DFT results

Compound  Symmetry  Method  Calculated smallest vertical gap relative to the band gap Eg, both from DD-RSH-CAM [eV]
Ca2 O8 Pt3  R-3m  DD-RSH-CAM with spin-orbit coupling  0.16